First-principles data

crystal; symmetry; case; theory; remark; result; experiment
cubic UPt4Au; F-43m, cubic; -; WC; -; "near-Fermi-level density of states (DOS, window half-width ≈ 0.2 eV) 1.797 states/eV per atom; spin polarization around the Fermi energy 77.23 %; largest on-site spin moment 1.419 μ_B"; -
monoclinic MnPt2Co3; C2/m, monoclinic; -; PBEsol; without LO-TO splitting; top zone-centre optical mode 272 cm⁻¹; -
rhombohedral Sn3Si4Ge7; R3m, rhombohedral; R3m ordered phase, 14% dissimilar pairs; PET-OMat-S (machine-learned potential); -; total energy with respect to the R3m configuration with 29% unlike-atom pairs -0.773 meV/atom; -
monoclinic Mg4ZnCdS6; C2, monoclinic; -; DD-PBE0; -; computed VBM–CBM gap 2.36 eV; -
PdCoNi2Si8; R-3m; at 6 GPa; MACE-MPA-0 (machine-learned potential); -; average volume per atom 13.6 A^3/atom; -
triclinic BaCaZnSe3; P1, triclinic; P1 ordered phase, 61% dissimilar pairs; r²SCAN; -; total-energy difference E − E(ordered Cmcm) 46.36 meV/atom; -
triclinic C6H8B2O4; P-1, triclinic; +2.4% biaxial strain parallel to (010); HSE06+D3; doubtful; orientationally averaged effective hole mass (harmonic average) 1.668 m₀; -
tetragonal Ti6Fe2Co3Ir; I4mm, tetragonal; -4.5% biaxial strain parallel to (110); r²SCAN; -; "near-Fermi-level density of states (DOS, window half-width ≈ 0.4 eV) 0.584 states/eV per atom; spin polarization around the Fermi energy 51.93 %; largest on-site spin moment 1.404 μ_B"; -
WZnGa2; I-4m2; -; BEEF-vdW; -; ΔEf 0.10 eV per atom; -
Ag2GeSSe2; Cmc21; -1.2% biaxial strain in the (001) plane; HSE06; -; "maximum first-shell Ag–neighbour separation r_max 2.726 Å; strain perpendicular to the (001) plane 1.034 %"; -
ZnIn2SnSb4; Amm2; -; SCAN; doubtful: it includes the strain energy of another functional's geometry; total-energy difference E − E(ordered I-42m) 11.70 meV/atom; -
tetragonal V2NbGa2; P4/mbm, tetragonal; -0.8% [110] uniaxial strain; r²SCAN; -; "a-axis length 6.762 Å; lattice constant c 3.245 Å; calculated density 7.482 g/cm3; mean nearest-neighbour (NN) spacing 2.499 Å; minimum first-shell distance around Nb 2.660 Å; maximum first-shell Nb–neighbour separation r_max 3.245 Å"; -
tetragonal NbPdAg; I4mm, tetragonal; -; WC; doubtful: the average over energy may be far from the value at the Fermi level itself, and can even change the other way; near-Fermi-level density of states (DOS, window half-width ≈ 0.2 eV) 0.572 states/eV per atom; -
baddeleyite-type titanium dioxide; -; +3% [010] uniaxial strain; GLLB-SC; -; orientationally averaged effective hole mass (harmonic average) 1.236 m₀; unstrained TiO2 (anatase, I41/amd): hole mass = 0.8 m_e
Pb3Sn2SSe4; R3m; -; GAM; doubtful: the cells may differ in a second way, such as a distortion that only some of them made, so their differences needn't come from the stated change; average volume per atom 32.5 A^3/atom; -
rhombohedral TiHf3S6Se2; R-3m, rhombohedral; -; r²SCAN; -; computed VBM–CBM gap 0.23 eV; -
tetragonal Hf4NiSb; P4/mcc, tetragonal; -; PBEsol; -; B0 129 GPa; -
monoclinic Pd2SnS6; C2/m, monoclinic; -; TM; -; median energy of optical excitations 2.265 eV; -
rhombohedral Cs2SrTe2O8; R-3m, rhombohedral; in the Cs2SrSe2O8 lattice; HSE06; -; mean nearest-neighbour (NN) spacing 2.023 Å; -
double perovskite strontium yttrium tantalate; -; under 4 GPa pressure; PBEsol; -; electron effective mass m* 0.74 m₀; -
trigonal IrCo4Ag; P3m1, trigonal; -; HSE06; -; "near-Fermi-level density of states (DOS, window half-width ≈ 0.2 eV) 0.292 states/eV per atom; spin polarization around the Fermi energy -1.41 %; largest on-site spin moment 2.267 μ_B"; -
rhombohedral PtV2Ge4; R-3m, rhombohedral; in the PtNi2Ge4 lattice; r²SCAN; -; "near-Fermi-level density of states (DOS, window half-width ≈ 0.2 eV) 0.542 states/eV per atom; spin polarization around the Fermi energy 79.54 %; largest on-site spin moment 1.895 μ_B"; -
Lu3NbO7; Pnma; -; MACE-MPA-0 (machine-learned potential); -; B0 140 GPa; -
trigonal NbWMoSe6; P3m1, trigonal; -; rVV10; -; B0 50 GPa; -